Calculated properties

rSCAN predicts that AcZn2PAs2N2 (Fmm2) (remark: doubtful: it includes the strain energy of another functional's geometry) has a formation energy referenced to the I-42m phases of AcZn2PN4 and AcZn2PAs4 of 183.7 meV/atom.